Formula; Space group; System; Method; Result
Pt1 Si1 Zr1; Pnma, No. 62; -; r²SCAN; "modulus of rigidity 109 GPa; Young's modulus of elasticity 275 GPa"
Ag2 Ge1 Te4 Tl2; Fmm2, No. 42; -; G0W0 with spin-orbit coupling; calculated VBM–CBM gap 0.6 eV
N1 Sc3 Zn3; Fd-3m, No. 227; -; r2SCAN+rVV10; bulk elastic modulus 115 GPa
Ba1 K3 Pt8; R3m, No. 160; point defect v_Ba[0], in the barium-rich limit; r²SCAN; formation energy E_f 4.3 eV
N4 Ti6 Zn1; Cmcm, No. 63; -; r2SCAN+rVV10; volume per atom 11 Å^3/atom
La3CoO7; Cmcm; -; r²SCAN; volume per atom 14 Å^3/atom
Ga1 Sb1 Sn2; I-42d, No. 122; face: (0 0 1); r2SCAN+rVV10; (001) surface energy (lowest-energy termination) 0.57 J m-2
Al4 Au3 La1; P4/mmm, No. 123; -; r²SCAN; E_form -0.7 eV atom⁻¹